Crystal; System; Method; Remark; Result
amorphous In-Zn-O with In:Zn = 1:5; Zn atom (bonded to 4 O at 1.92 to 1.98 Å) (the higher in coupling of 2 such), sample 3, generated by quenching, no defect introduced; r2SCAN; "such values missed their lab check; a learned potential made the glass"; "C_Q(⁶⁷Zn) 13.1 MHz; EFG asymmetry parameter η 0.84"
amorphous Ga-Zn-O with Ga:Zn = 1:2; "Zn atom (bonded to 4 O; 3.44 Å from the defect) at an O vacancy holding one H (charge +1; as H on metal; the missing O was bonded to 4 Zn; nearest metals Zn at 1.7 Å, Zn at 1.9 Å, Zn at 2.1 Å, Zn at 2.4 Å and Zn at 3.4 Å)"; HSE06 on r2SCAN geometries; "such values missed their lab check; a learned potential made the glass"; C_Q(⁶⁷Zn) 32.2 MHz
amorphous Ga-Zn-O with Ga:Zn = 1:5; "Zn atom (bonded to 4 O; 3.43 Å from the defect) at an O vacancy holding one H (charge +1; as H on metal; the missing O was bonded to 4 Zn; nearest metals Zn at 1.8 Å, Zn at 1.9 Å, Zn at 2.6 Å, Zn at 2.7 Å and Zn at 3.1 Å)"; HSE06 on r2SCAN geometries; "such values missed their lab check; a learned potential made the glass"; C_Q(⁶⁷Zn) -13.1 MHz
amorphous In-Zn-O with In:Zn = 1:2; "Zn atom (with a share of the trapped electrons; neighbours O at 1.98, 2.00 and 2.01 Å; nearest metal In at 2.58 Å; 1.82 Å from the defect) at an O vacancy (charge 0; the missing O was bonded to 2 In and 2 Zn; nearest metals In at 1.8 Å, Zn at 1.8 Å, Zn at 2.5 Å, In at 2.7 Å and Zn at 3.1 Å)"; LAK on r2SCAN geometries; "such values missed their lab check; a learned potential made the glass"; "C_Q(⁶⁷Zn) -11.9 MHz; EFG asymmetry parameter η 0.88"
amorphous In-Ga-Zn oxide (In:Ga:Zn = 1:3:6); "Zn atom (bonded to 4 O; 3.97 Å from the defect) at interstitial H (charge +1; as a hydroxyl; nearest metals Zn at 2.5 Å, Zn at 2.5 Å, Zn at 2.6 Å, Ga at 3.1 Å and In at 3.6 Å)"; HSE06 on r2SCAN geometries; "such values missed their lab check; a learned potential made the glass; includes a lasting rearrangement of the glass"; C_Q(⁶⁷Zn) 25.2 MHz
amorphous Ga-Zn oxide (Ga:Zn = 1:1); "Zn atom (bonded to 4 O; 3.42 Å from the defect) at an O vacancy (charge 0; the missing O was bonded to 2 Ga and 2 Zn; nearest metals Ga at 1.2 Å, Ga at 1.6 Å, Zn at 2.4 Å, Zn at 2.4 Å and Zn at 3.4 Å)"; LAK on r2SCAN geometries; "such values missed their lab check; a learned potential made the glass"; C_Q(⁶⁷Zn) 21.4 MHz
amorphous In-Zn-O with In:Zn = 1:3; "Zn atom (bonded to 4 O; to 5 O without the defect; 3.28 Å from the defect) at interstitial H (charge -1; as a hydroxyl; nearest metals Zn at 2.4 Å, Zn at 2.7 Å, Zn at 2.7 Å, In at 2.8 Å and In at 2.9 Å)"; r2SCAN; "such values missed their lab check; a learned potential made the glass; it may ionize in a larger cell; metals trap two of the electrons, and in HSE06 such forms are almost never as stable as charge +1; includes a lasting rearrangement of the glass"; "C_Q(⁶⁷Zn) -21.2 MHz; EFG asymmetry parameter η 0.59"